Simulation summary

ScInGa2O6 in R3, #146, neutral vacancy on the Ga sublattice (site 2 of 2), 40-atom host supercell / DFT-PBEsol / computed widest gap near the Fermi level 2.799 eV / computed gap between filled and empty levels 0.069 eV
LaNi2Si2 in I4/mmm, #139, (100)-oriented surface, 8.2 Å thick layer / DFT-PBEsol / work function 3.80 eV
Ta2Mo3 in Fmmm, #69 / MACE-MPA-0 (machine-learned potential) / formation energy -0.06 eV per atom
CuAl in P-6m2, #187, In dopant on a Cu site, 1 out of 18 / DFT (r2SCAN) / density of states within about 0.4 eV of the Fermi level 0.300 states/eV per atom
brookite TiO2 in Pbca, (010) surface, 9.2 Å film / PBE+U / electron affinity 4.73 eV; vs observed: TiO2 (phase not stated): electron affinity = 4.2 eV (approximate, solar cell photoanode)
FeNiI2Br2, 2D slab / DFT-PBEsol / lattice constant a 3.789 Å / mean distance to the nearest neighbour 2.597 Å / height between the outermost atoms 3.011 Å / mean distance from Ni to its 6 nearest neighbours 2.620 Å / mean distance from Fe to its 6 nearest neighbours 2.669 Å
LaZnSbO in P4/nmm, #129, (100)-oriented surface, 6.3 Å thick layer / DFT (r2SCAN) / computed band gap 0.35 eV
α-SnO in P4/nmm, sheet, 3 layers / DFT (LDA) / ionization energy 4.32 eV; vs observed: SnO (P4/nmm): ionisation energy = 4.65 eV (film, p-type, measured in air, photoelectron spectroscopy in air)
TaNbO5 in P21/m, neutral Ta vacancy, 28-atom cell / DFT (r2SCAN) / computed widest gap near the Fermi level 1.318 eV / computed gap between filled and empty levels 0.000 eV
Sc3AlN4 in Pmmm, #47, neutral Sc-on-Al antisite, in-plane biaxial strain of +0.75%, (100) orientation (pseudocubic {110}), 32-atom simulation cell / hybrid DFT (HSE06) / computed widest gap near the Fermi level 1.208 eV / computed gap between filled and empty levels 1.208 eV
Cd2HgZn2S5 in R3m, Ga substituting for Zn (site 2 of 2), 1 in 8 / DFT-PBEsol (remark: doubtful) / substitution energy 1.03 eV
TlBS3 in P21/c, #14, (010)-oriented surface, 17.6 Å thick layer / HSE06@PBE / electron affinity 2.62 eV